According to r2SCAN meta-GGA, ThNi2Si [Cmcm] has a formation energy of -0.69 eV per atom.

At the r²SCAN+D4 level, Hg3Te2Cl2 [I213] shows a net magnetic moment of 0.00 μB per atom.